Calculated properties

With PET-OMAD-S+D3(BJ) (machine-learned potential), we obtain for H4SnP2F2 (space group C2/m) (biaxially strained by -2% in the (001) plane) an energy difference ΔE with respect to the unstrained lattice of 2.228 meV atom⁻¹ and an average in-plane stress (tensile positive) of -1.320 GPa.

Calculations on 4H-germanium (space group P63/mmc) (biaxially strained by +1.2% in the (11-20) plane) with PET-MAD-S 1.6 (machine-learned potential) yield an energy difference ΔE with respect to the unstrained lattice of 2.553 meV atom⁻¹ and an average in-plane stress (tensile positive) of 1.478 GPa.

Calculations on hexagonal diamond elemental silicon (biaxially strained by -0.75% in the (0001) plane) with r2SCAN yield an energy difference ΔE with respect to the unstrained lattice of 1.734 meV atom⁻¹ and an average in-plane stress (tensile positive) of -1.866 GPa.

With HSE06, we obtain for Cu3Au-type Mn3Ge (under biaxial strain of +2% in the (001) plane, other dimensions fixed) (remark: doubtful) an energy difference ΔE with respect to the unstrained lattice of 6.881 meV atom⁻¹ and an average in-plane stress (tensile positive) of 2.697 GPa.